With DFT-PBEsol, we obtain for FeCo8Ni3 in P-31m a density of states within about 0.4 eV of the Fermi level of 1.087 states/eV per atom, a spin polarisation near the Fermi level of -57.25 % and a largest spin moment on one atom of 2.451 μB.
Calculations on monoclinic Hf6Zr2C3N5 in Cm with r²SCAN+D3(BJ) yield a density of states within about 0.4 eV of the Fermi level of 0.237 states/eV per atom.
With DFT (LDA), we obtain for an iridium-for-rhodium substitution (IrRh) in rhombohedral SrRhZnIn in R3m (substituted fraction x = 1/8) a density of states within about 0.4 eV of the Fermi level of 0.546 states/eV per atom.
With r²SCAN+SOC, we obtain for Zr substituting for V in TaVGe in Pnma (12.5% Zr) a density of states within about 0.4 eV of the Fermi level of 0.396 states/eV per atom.
Calculations on a neutral vacancy on the yttrium sublattice (VY) (next to 3 Au and 4 Zn) in orthorhombic Y4Au3Zn in Pmm2 (periodic cell with 32 atoms) with DFT-PBEsol yield a density of states within about 0.4 eV of the Fermi level of 0.796 states/eV per atom.
Calculations on a neutral vacancy on the carbon sublattice (VC) in hexagonal Zr4InC2Se in P-6m2 (periodic cell with 32 atoms) with MGGAC yield a density of states within about 0.4 eV of the Fermi level of 0.351 states/eV per atom.
Calculations on a neutral plutonium antisite on the rhodium site (PuRh) in cubic PuRh3 in Pm-3m (periodic cell with 32 atoms) with vdW-DF2 yield a density of states within about 0.4 eV of the Fermi level of 1.771 states/eV per atom, a spin polarisation near the Fermi level of 59.50 %, a net spin moment of the cell of 33.44 μB and a largest spin moment on one atom of 4.621 μB.
With AM05, we obtain for a neutral tungsten antisite on the aluminum site (WAl) (next to 6 Al and 6 Ti) in trigonal Ti3WAl2C2 in P3m1 (periodic cell with 32 atoms) a density of states within about 0.4 eV of the Fermi level of 0.497 states/eV per atom.
Calculations on NbVO4 in Cmcm with DFT-r2SCAN (remark: doubtful) yield a density of states within about 0.4 eV of the Fermi level of 0.386 states/eV per atom.
Calculations on a bismuth-for-cobalt substitution (BiCo) in Heusler Co2MnGa (substituted fraction x = 1/16) with DFT-r2SCAN yield a density of states within about 0.4 eV of the Fermi level of 0.630 states/eV per atom, a spin polarisation near the Fermi level of -1.19 %, a net spin moment of the cell of 40.21 μB and a largest spin moment on one atom of 3.238 μB.
Calculations on orthorhombic SnPtS2Te2 in Imm2 with r²SCAN+rVV10 yield a density of states within about 0.4 eV of the Fermi level of 0.190 states/eV per atom.
Calculations on a neutral Y interstitial in La2Y2O in P4/mmm (30-atom cell) with HSE03 yield a density of states within about 0.4 eV of the Fermi level of 0.816 states/eV per atom.
Calculations on a sulfur-for-oxygen substitution (S_O) (site 3 of 4) in orthorhombic V2TiMoO8 in Cmm2 (substituted fraction x = 1/16) with DFT-HSE06 yield a density of states within about 0.4 eV of the Fermi level of 0.019 states/eV per atom, a net spin moment of the cell of 8 μB and a largest spin moment on one atom of 1.621 μB.
With DFT-r2SCAN, we obtain for tetragonal V3Sn in P4/mmm a density of states within about 0.4 eV of the Fermi level of 0.866 states/eV per atom.
Calculations on triclinic Ni8PtSi3 in P1 (far configuration) with GAM yield a density of states within about 0.4 eV of the Fermi level of 0.708 states/eV per atom.
With LAK, we obtain for A15 niobium-tin in Pm-3n a density of states within about 0.4 eV of the Fermi level of 1.112 states/eV per atom.